DFT results

formula	symmetry	system	method	remark	surface energy [J/m2]
ScGaN2 (11-20) surface	P3m1	6.7 Å thin film	LDA	doubtful: it includes the strain energy of another functional's geometry	1.67
ZrTiN2 (11-20) surface	P-6m2	4.6 Å thin film	PBEsol	-	2.77
WMo2Si6 (001) surface	C222	6.6 Å thin film	PBEsol	-	2.27
L10 PdZn (101) surface	P4/mmm	13.3 Å thin film	PET-MAD-S 1.6 (machine-learned potential)	-	1.25
CoCu2 (311) surface	Fm-3m	6.6 Å thin film	r2SCAN	doubtful: it includes the strain energy of another functional's geometry	-0.06
Au4N3F3 (100) surface	C2	13.4 Å thin film	PBE	-	0.48
HfTiO4	C2/m	(100) surface, 10.1 Å film	PET-MAD-S 1.6 (machine-learned potential)	-	1.15
BeSnAs2 (11-20) surface	R3m	5.9 Å thin film	PET-OMat-S (machine-learned potential)	-	0.61
AgInSn (11-20) surface	P3m1	5.1 Å thin film	PBEsol	doubtful: it includes the strain energy of another functional's geometry	0.56
L11 PtCu (11-20) surface	-	6.8 Å thin film	LDA	doubtful: it includes the strain energy of another functional's geometry	2.63
In2NP (11-20) surface	P3m1	3.8 Å thin film	PBE	-	0.41
K2NiF4-type Sr2CrO4 (001) surface	-	18.8 Å thin film	r2SCAN	-	0.70